Simulation summary

LAK on r2SCAN geometries gives an O atom (neighbours Zn at 1.92 Å (which has 3 O), Zn at 1.93 Å (4 O), Zn at 1.94 Å (5 O), Zn at 2.19 Å (5 O); 3.39 Å from the defect) at an O vacancy (charge +1; the missing O was bonded to 1 In, 1 Ga and 2 Zn; nearest metals Ga at 1.6 Å, Zn at 2.1 Å, In at 2.3 Å, Zn at 2.7 Å and Ga at 3.4 Å) in amorphous InGaZnO4 generated with a cooling rate of 270 K/ps (remark: a learned potential made the glass; the structure isn't a minimum in HSE06; this form is never the stable one in HSE06) an integrated s spin density within the atom's PAW sphere of 0.003 electrons and a l = 1 projected spin population in the atom's PAW augmentation sphere of 0.054 electrons.